Computed values

At the G0W0@ωB97X-D3(BJ)//ωB97X-D3(BJ) level, gaseous SbCl2(NEtMe) (name: dichloro(ethylmethylamido)antimony) (remark: not checked against measurements) shows an ionisation energy of occupied level 8, counted from the highest, degenerate levels grouped of 13.3 eV, an ionisation energy of occupied level 9, counted from the highest, degenerate levels grouped of 13.5 eV, an ionisation energy of occupied level 10, counted from the highest, degenerate levels grouped of 14.2 eV, an ionisation energy of occupied level 11, counted from the highest, degenerate levels grouped of 14.5 eV, an ionisation energy of occupied level 12, counted from the highest, degenerate levels grouped of 15.2 eV and an ionisation energy of occupied level 13, counted from the highest, degenerate levels grouped of 16.1 eV.
At the G0W0@ωB97X-D3(BJ)//ωB97X-D3(BJ) level, gaseous GaMe2(SiCl3) (name: dimethyl(trichlorosilyl)gallium) (remark: not checked against measurements) shows an ionisation energy of occupied level 8, counted from the highest, degenerate levels grouped of 14.3 eV, an ionisation energy of occupied level 9, counted from the highest, degenerate levels grouped of 14.4 eV, an ionisation energy of occupied level 10, counted from the highest, degenerate levels grouped of 14.7 eV, an ionisation energy of occupied level 11, counted from the highest, degenerate levels grouped of 17.4 eV, an ionisation energy of occupied level 12, counted from the highest, degenerate levels grouped of 22.3 eV and an ionisation energy of occupied level 13, counted from the highest, degenerate levels grouped of 25.0 eV.
At the G0W0@ωB97X-D3(BJ)//ωB97X-D3(BJ) level, gaseous PbOCl2 (name: dichlorooxolead) (remark: not checked against measurements) shows an ionisation energy of occupied level 8, counted from the highest, degenerate levels grouped of 17.5 eV, an ionisation energy of occupied level 9, counted from the highest, degenerate levels grouped of 25.4 eV, an ionisation energy of occupied level 10, counted from the highest, degenerate levels grouped of 25.9 eV and an ionisation energy of occupied level 11, counted from the highest, degenerate levels grouped of 27.6 eV.
According to G0W0@ωB97X-D3(BJ)//ωB97X-D3(BJ), gaseous InCl3(PH3) (name: trichloro(phosphine)indium) (remark: not checked against measurements) has an ionisation energy of occupied level 8, counted from the highest, degenerate levels grouped of 23.7 eV, an ionisation energy of occupied level 9, counted from the highest, degenerate levels grouped of 24.4 eV, an ionisation energy of occupied level 10, counted from the highest, degenerate levels grouped of 25.5 eV and an ionisation energy of occupied level 11, counted from the highest, degenerate levels grouped of 25.9 eV.
According to G0W0@ωB97X-D3(BJ)//ωB97X-D3(BJ), gaseous TePh2 (name: diphenyltellurium) (remark: not checked against measurements) has an ionisation energy of occupied level 8, counted from the highest, degenerate levels grouped of 12.6 eV, an ionisation energy of occupied level 9, counted from the highest, degenerate levels grouped of 13.0 eV, an ionisation energy of occupied level 10, counted from the highest, degenerate levels grouped of 13.0 eV, an ionisation energy of occupied level 11, counted from the highest, degenerate levels grouped of 13.7 eV, an ionisation energy of occupied level 12, counted from the highest, degenerate levels grouped of 14.5 eV and an ionisation energy of occupied level 13, counted from the highest, degenerate levels grouped of 15.1 eV.
At the G0W0@ωB97X-D3(BJ)//ωB97X-D3(BJ) level, gaseous GaH2(SMe) (name: dihydrido(methanethiolato)gallium) (remark: not checked against measurements) shows an ionisation energy of occupied level 8, counted from the highest, degenerate levels grouped of 20.3 eV, an ionisation energy of occupied level 9, counted from the highest, degenerate levels grouped of 24.2 eV and an ionisation energy of occupied level 10, counted from the highest, degenerate levels grouped of 26.4 eV.
According to G0W0@ωB97X-D3(BJ)//ωB97X-D3(BJ), gaseous SbCl2(OMe) (name: dichloro(methoxo)antimony) (remark: not checked against measurements) has an ionisation energy of occupied level 8, counted from the highest, degenerate levels grouped of 13.7 eV, an ionisation energy of occupied level 9, counted from the highest, degenerate levels grouped of 15.5 eV, an ionisation energy of occupied level 10, counted from the highest, degenerate levels grouped of 15.8 eV, an ionisation energy of occupied level 11, counted from the highest, degenerate levels grouped of 15.8 eV, an ionisation energy of occupied level 12, counted from the highest, degenerate levels grouped of 18.5 eV and an ionisation energy of occupied level 13, counted from the highest, degenerate levels grouped of 22.6 eV.
At the G0W0@ωB97X-D3(BJ)//ωB97X-D3(BJ) level, gaseous SbHCl2 (name: dichlorohydridoantimony) (remark: not checked against measurements) shows an ionisation energy of occupied level 8, counted from the highest, degenerate levels grouped of 24.9 eV and an ionisation energy of occupied level 9, counted from the highest, degenerate levels grouped of 25.6 eV.
At the G0W0@ωB97X-D3(BJ)//ωB97X-D3(BJ) level, gaseous Sn(SMe)4 (name: tetrakis(methanethiolato)tin) (remark: not checked against measurements) shows an ionisation energy of occupied level 8, counted from the highest, degenerate levels grouped of 14.8 eV, an ionisation energy of occupied level 9, counted from the highest, degenerate levels grouped of 15.2 eV, an ionisation energy of occupied level 10, counted from the highest, degenerate levels grouped of 16.0 eV, an ionisation energy of occupied level 11, counted from the highest, degenerate levels grouped of 20.1 eV, an ionisation energy of occupied level 12, counted from the highest, degenerate levels grouped of 20.8 eV and an ionisation energy of occupied level 13, counted from the highest, degenerate levels grouped of 24.0 eV.
According to G0W0@ωB97X-D3(BJ)//ωB97X-D3(BJ), gaseous AlMe3(AsH3) (name: (arsine)trimethylaluminium) (remark: not checked against measurements) has an ionisation energy of occupied level 8, counted from the highest, degenerate levels grouped of 21.2 eV, an ionisation energy of occupied level 9, counted from the highest, degenerate levels grouped of 21.4 eV and an ionisation energy of occupied level 10, counted from the highest, degenerate levels grouped of 21.8 eV.
According to G0W0@ωB97X-D3(BJ)//ωB97X-D3(BJ), gaseous ZnHEt (name: ethylhydridozinc) (remark: not checked against measurements) has an ionisation energy of occupied level 8, counted from the highest, degenerate levels grouped of 16.9 eV, an ionisation energy of occupied level 9, counted from the highest, degenerate levels grouped of 20.0 eV and an ionisation energy of occupied level 10, counted from the highest, degenerate levels grouped of 23.8 eV.
At the G0W0@ωB97X-D3(BJ)//ωB97X-D3(BJ) level, gaseous GaCl2(NEt2) (name: dichloro(diethylamido)gallium) (remark: not checked against measurements) shows an ionisation energy of occupied level 8, counted from the highest, degenerate levels grouped of 13.2 eV, an ionisation energy of occupied level 9, counted from the highest, degenerate levels grouped of 13.5 eV, an ionisation energy of occupied level 10, counted from the highest, degenerate levels grouped of 14.4 eV, an ionisation energy of occupied level 11, counted from the highest, degenerate levels grouped of 14.4 eV, an ionisation energy of occupied level 12, counted from the highest, degenerate levels grouped of 15.1 eV and an ionisation energy of occupied level 13, counted from the highest, degenerate levels grouped of 15.3 eV.
At the G0W0@ωB97X-D3(BJ)//ωB97X-D3(BJ) level, gaseous InMe2(nPr) (name: dimethyl(propyl)indium) (remark: not checked against measurements) shows an ionisation energy of occupied level 8, counted from the highest, degenerate levels grouped of 13.7 eV, an ionisation energy of occupied level 9, counted from the highest, degenerate levels grouped of 15.1 eV, an ionisation energy of occupied level 10, counted from the highest, degenerate levels grouped of 15.6 eV, an ionisation energy of occupied level 11, counted from the highest, degenerate levels grouped of 19.0 eV, an ionisation energy of occupied level 12, counted from the highest, degenerate levels grouped of 21.3 eV and an ionisation energy of occupied level 13, counted from the highest, degenerate levels grouped of 21.6 eV.